Within DD-PBE0 on HSE06 geometries, the Cd interstitial in diamond cubic Si (Fd-3m, No. 227) (charge +1, spin 1/2, about Td symmetry, nucleus: Si with 4 Si at 2.35 to 2.46 Å and 1 Cd at 2.80 Å, 2.8 Å from the atom with the most spin, mean of 6 alike) (remark: this charge is never the stable one; probably depends on the cell's size) is found to have a N↑ − N↓ in the atom's Voronoi cell of 0.013 electrons.